DFT results

crystal  case  theory  remark  result
N on O's site in amorphous In-Ga-Zn oxide (In:Ga:Zn = 1:1:2)  at an O site originally bonded to Zn at 1.97 Å, Zn at 2.07 Å, In at 2.13 Å, In at 2.29 Å  DD-PBE0  a learned potential made the glass; not checked against measurements, and a related check on crystals missed; one site in one model  (1+/1-) transition level below the conduction band 1.48 eV; (1+/1-) transition level above the valence band 1.93 eV
F on O's site in amorphous InGaZnO4  at an O site originally bonded to Ga at 1.89 Å, Zn at 2.07 Å, In at 2.13 Å, Zn at 2.15 Å  HSE06 (relaxed in HSE06)  a learned potential made the glass; not checked against measurements; one site in one model; includes a lasting rearrangement of the glass  (1+/1-) transition level below the conduction band -0.56 eV
F_O in amorphous In-Ga-Zn-O (In:Ga:Zn = 1:2:1)  O site, d(O–Ga) = 1.95, 1.98 Å, d(O–Zn) = 2.03 Å and d(O–In) = 2.16 Å in the defect-free cell  DD-PBE0  a learned potential made the glass; not checked against measurements; one site in one model; the ion has left its site, so it's more like an interstitial near a neutral vacancy; includes a lasting rearrangement of the glass  (1+/1-) transition level below the conduction band -0.31 eV
hydrogen interstitial (H_i) in a-In-Ga-Zn-O with In:Ga:Zn = 3:2:1  174-atom model no. 4  HSE06 hybrid DFT  a learned potential made the glass; not checked against measurements; the RPA puts such levels lower in energy  E_CBM − ε(+1/-1) for the lowest-energy site at each q (hydride only at q = -1) -1.06 eV; trap depth below E_C of the (+1/-1) level, with the energetically preferred site taken for each charge -0.76 eV
an O vacancy in amorphous Ga-Zn oxide (Ga:Zn = 1:2)  156-atom sample no. 5  HSE06 (relaxed in HSE06)  a learned potential made the glass; not checked against measurements; the RPA puts such levels lower in energy  trap depth below E_C of the (+2/0) level, with the energetically preferred site taken for each charge 0.19 eV
oxygen interstitial (O_i) in a-In-Ga-Zn-O with In:Ga:Zn = 1:4:1  at a site where it rests at charge 0 as a peroxide ion, with O bonded to Ga at 2.03 Å, Ga at 2.10 Å, and O bonded to Zn at 2.03 Å, In at 2.17 Å, In at 2.25 Å  HSE06 hybrid DFT  a learned potential made the glass; not checked against measurements, and a related check on crystals missed; a single hole may be bound too weakly; one site in one model  (0/1-) acceptor level below the conduction band 1.11 eV; (1-/2-) double acceptor level below the conduction band 1.85 eV; (0/1-) acceptor level above the valence band 1.88 eV; (1-/2-) double acceptor level above the valence band 1.14 eV
N on O's site in amorphous In-Ga oxide (In:Ga = 1:2)  at an O site originally bonded to Ga at 1.83 Å, In at 2.06 Å, In at 2.15 Å  DD-PBE0  a learned potential made the glass; not checked against measurements, and a related check on crystals missed; a single hole may be bound too weakly; one site in one model  (1+/0) donor level below the conduction band 0.86 eV; (0/1-) acceptor level below the conduction band 1.91 eV; (1+/0) donor level above the valence band 3.06 eV; (0/1-) acceptor level above the valence band 2.01 eV
oxygen interstitial defect in a-In-Ga-O, In/Ga = 1/5  peroxide configuration when the defect charge is 0, one O coordinated by two Ga (1.95, 1.98 Å), the other by Ga (1.92 Å) and In (2.58 Å)  r2SCAN meta-GGA  a learned potential made the glass; not checked against measurements, and a related check on crystals missed; a single hole may be bound too weakly; one site in one model  (0/1-) acceptor level below the conduction band 1.36 eV; (1-/2-) double acceptor level below the conduction band 1.38 eV; (0/1-) acceptor level above the valence band 0.68 eV; (1-/2-) double acceptor level above the valence band 0.66 eV
N_O in amorphous In-Ga-Zn-O (In:Ga:Zn = 4:1:1)  on the site of a host O formerly bound to In (2.12 Å), In (2.15 Å), In (2.17 Å) and In (2.20 Å)  HSE06 hybrid DFT  a learned potential made the glass; not checked against measurements, and a related check on crystals missed; the RPA puts such levels lower in energy; one site in one model  (1+/1-) transition level below the conduction band 0.63 eV
an interstitial O2 molecule in amorphous In-Zn oxide (In:Zn = 1:3)  at a site beside a void where it rests at charge 0 as a triplet O2 molecule, with O bonded to Zn at 2.36 Å, and O bonded to Zn at 2.31 Å  DD-PBE0  a learned potential made the glass; not checked against measurements, and a related check on crystals missed; one site in one model  (1-/2-) double acceptor level below the conduction band 0.87 eV
hydrogen interstitial (H_i) in a-In-Ga-Zn-O with In:Ga:Zn = 4:2:3  168-atom model no. 5  HSE06 hybrid DFT  a learned potential made the glass; not checked against measurements; the RPA puts such levels lower in energy; the trap may ionise in a larger cell  trap depth below E_C of the (+1/-1) level, with the energetically preferred site taken for each charge -0.86 eV
N on O's site in amorphous Ga2O3  at an O site originally bonded to Ga at 1.86 Å, Ga at 1.89 Å, Ga at 1.96 Å  DD-PBE0  a learned potential made the glass; not checked against measurements, and a related check on crystals missed; a single hole may be bound too weakly; one site in one model  (1+/0) donor level below the conduction band 2.51 eV; (0/1-) acceptor level below the conduction band 2.14 eV; (1+/0) donor level above the valence band 2.37 eV; (0/1-) acceptor level above the valence band 2.74 eV
N dopant at the O site of amorphous In-Ga-O with cation ratio In:Ga = 2:1  O site originally coordinated by two Ga at 1.87 and 1.92 Å and one In at 2.24 Å  r2SCAN meta-GGA  a learned potential made the glass; not checked against measurements, and a related check on crystals missed; the RPA puts such levels lower in energy; one site in one model; may include the glass's own relaxation  (1+/1-) transition level below the conduction band 0.09 eV
F dopant at the O site of amorphous Ga-Zn-O with cation ratio Ga:Zn = 1:5  O site originally coordinated by two Ga at 1.80 and 1.82 Å and one Zn at 1.96 Å  r2SCAN meta-GGA  a learned potential made the glass; not checked against measurements; one site in one model; the ion has left its site, so it's more like an interstitial near a neutral vacancy; a lower form of another sort isn't counted  (1+/1-) transition level below the conduction band -0.33 eV
N_O in amorphous In-Ga-Zn-O (In:Ga:Zn = 10:1:1)  on the site of a host O formerly bound to In (2.09 Å), In (2.15 Å), In (2.26 Å) and In (2.42 Å)  r2SCAN meta-GGA  a learned potential made the glass; not checked against measurements, and a related check on crystals missed; a single hole may be bound too weakly; one site in one model; includes a lasting rearrangement of the glass  (1+/0) donor level below the conduction band 0.36 eV; (1+/0) donor level above the valence band 0.67 eV
N_O in amorphous In-Ga-Zn-O (In:Ga:Zn = 5:1:3)  four-coordinate oxygen site, bonds of 2.07, 2.23 and 2.34 Å to In and 2.15 Å to Zn before the defect is introduced  HSE06 hybrid DFT  a learned potential made the glass; not checked against measurements, and a related check on crystals missed; the RPA puts such levels lower in energy; one site in one model; may include the glass's own relaxation  (1+/1-) transition level below the conduction band 0.42 eV
Cl_O in amorphous In-Ga-Zn-O (In:Ga:Zn = 2:2:1)  on the site of a host O formerly bound to In (2.21 Å), In (2.23 Å), In (2.29 Å) and In (2.44 Å)  DD-PBE0  a learned potential made the glass; not checked against measurements; one site in one model  (1+/1-) transition level below the conduction band -0.24 eV
F_O in amorphous In-Ga-Zn-O (In:Ga:Zn = 2:3:1)  first coordination shell of the O site before defect formation: Ga 1.86 Å, Zn 2.05 Å, In 2.10 Å, In 2.30 Å  r2SCAN meta-GGA  a learned potential made the glass; not checked against measurements; one site in one model  (1+/1-) transition level below the conduction band -1.26 eV
N on O's site in amorphous In-Ga oxide (In:Ga = 1:1)  at an O site originally bonded to Ga at 1.98 Å, Ga at 2.04 Å, In at 2.16 Å, In at 2.54 Å  DD-PBE0  a learned potential made the glass; not checked against measurements, and a related check on crystals missed; a single hole may be bound too weakly; one site in one model  (1+/0) donor level below the conduction band 0.90 eV; (0/1-) acceptor level below the conduction band 1.53 eV; (1+/0) donor level above the valence band 2.59 eV; (0/1-) acceptor level above the valence band 1.95 eV
peroxide defect formed by hole self-trapping (charge state +2) in amorphous In-Ga-Zn-O (In:Ga:Zn = 1:3:2)  averaged over VBM sites  DD-PBE0  a learned potential made the glass; not checked against measurements, and a related check on crystals missed  (2+/0) transition level below the conduction band 2.62 eV; (2+/0) transition level above the valence band 1.35 eV
V_O in a-In-Ga-Zn-O (In:Ga:Zn = 3:1:2)  O site adjacent to 3 × In, average of 3 such sites  HSE06 hybrid DFT  a learned potential made the glass; not checked against measurements; the RPA puts such levels lower in energy; leaves out sites that trap nothing; some of its traps are shallow in r2SCAN, and may ionise in a larger cell  (2+/0) transition level below the conduction band -0.31 eV; (+2/0) charge transition level below the conduction band minimum, after any downhill hop in each charge state -0.41 eV; E_c − E_t(+2/0), both charges kept at one site -0.13 eV
oxygen interstitial (O_i) in a-In-Ga-Zn-O with In:Ga:Zn = 5:1:6  at a site where it rests at charge 0 as a peroxide ion, with O bonded to In at 2.20 Å, In at 2.28 Å, In at 2.55 Å, and O bonded to In at 2.23 Å, In at 2.28 Å, Zn at 2.40 Å  HSE06 hybrid DFT  a learned potential made the glass; not checked against measurements, and a related check on crystals missed; a single hole may be bound too weakly; one site in one model; includes a lasting rearrangement of the glass  (1-/2-) double acceptor level below the conduction band 1.44 eV; (1-/2-) double acceptor level above the valence band 0.78 eV
F dopant at the O site of amorphous In-Zn-O with cation ratio In:Zn = 5:1  on the site of a host O formerly bound to In (2.08 Å), In (2.17 Å), In (2.28 Å) and In (2.29 Å)  r2SCAN meta-GGA  a learned potential made the glass; not checked against measurements; one site in one model; in a larger cell the conduction band may take its electrons  (1+/1-) transition level below the conduction band -0.75 eV